Computed values

When a freestanding sheet of InBiSe3 is calculated with DFT (PBEsol) (remark: doubtful), the electron affinity is 4.64 eV.
When a freestanding sheet of GaInSSe is calculated with r²SCAN+D3(BJ), the electron affinity is 4.26 eV.
When a freestanding sheet of NiRuBr6 is calculated with DFT (PBE), the electron affinity is 5.50 eV.
When a freestanding sheet of PbO is calculated with HSE06 hybrid DFT, the electron affinity is 1.74 eV.
We ran r2SCAN meta-GGA on a freestanding sheet of Sn2ZrHfS8 and found that its electron affinity is 5.28 eV.
We ran HSE06 hybrid DFT on a freestanding sheet of InScSe3 and found that its electron affinity is 5.93 eV.
We ran DFT (PBE) on a sheet of CdCl2 and found that its electron affinity is 4.15 eV.
When a freestanding sheet of VS2 is calculated with DFT (PBE), the electron affinity is 5.88 eV.